Computed values

When Al5As4Sb (I-4) (+0.8% uniaxial strain along [001]) is calculated with PBEsol, the volume is 24.1 Å³ per atom.
We ran DD-RSH-CAM on AlGaIn3P5 (Cm, No. 8) (under an applied pressure of 2 GPa) and found that its calculated smallest direct gap is 2.158 eV.
We ran TM on OPScSe2Te (P1, No. 1) (lattice fixed to that of AlPOTeSe2) and found that its calculated band gap is 0.86 eV.
We ran r2SCAN on AlAuBa2 (Amm2, No. 38) and found that its phonon-limited resistivity at 300 K is 117.1 μΩ cm.
When Be4CdSe8Zn3 (P1, No. 1) is calculated with OFR2, the hole mass (harmonic mean over directions) is 0.424 m_e.
When Ag2Cu2MgSc (Imm2, No. 44) is calculated with r2SCAN+D3(BJ)-ATM+SOC, the density of states within about 0.4 eV of the Fermi level is 0.491 states/eV per atom and the energy of mixing from MgScCu4 and MgScAg4 in the F-43m structure is 44.22 meV/atom.
When NO3Tl (R3m, No. 160) is calculated with LC-ωPBE, the calculated band gap is 9.45 eV.
We ran PET-OMAD-S (machine-learned potential) on GaAl2BAs4 (Amm2) and found that its volume is 20.4 Å³ per atom.
We ran r2SCAN on Ge5P6Sn (Cm, No. 8) (under an applied pressure of 3 GPa) and found that its density of states within about 0.4 eV of the Fermi level is 0.073 states/eV per atom.
When Al2AuNb (P4/mmm, No. 123) (-1% biaxial strain parallel to (100)) is calculated with r2SCAN, the volume is 15.9 Å³ per atom.
We ran LDA on CdSb2 (P43212) and found that its volume is 34.1 Å³ per atom.
When PbSb4SnZn2 (I-4, No. 82) (under an applied pressure of 3 GPa) is calculated with r2SCAN, the lattice constant a is 6.227 Å, the lattice constant c is 12.56 Å, the density is 6.434 g/cm³, the mean distance to the nearest neighbour is 2.648 Å, the shortest distance from Pb to its first shell of neighbours is 2.865 Å and the longest distance from Pb to its first shell of neighbours is 2.865 Å.